DFT results

compound; space group; functional; remark; result
rhombohedral CdS7Zn6; R3m, rhombohedral; r²SCAN; -; mean atomic volume 20 A^3/atom
tetragonal Au2CaMgSn; I-4m2, tetragonal; HSE06; -; N(E) within ~0.2 eV of E_F 0.476 states/eV per atom
trigonal CaMg2S3; P-3m1, trigonal; TASK; -; orientationally averaged effective hole mass (harmonic average) 0.611 m_e
monoclinic CdSSeTe2Zn3; Cm, monoclinic; rev-vdW-DF2; doubtful: it includes the strain energy of another functional's geometry; E_f -0.5 eV per atom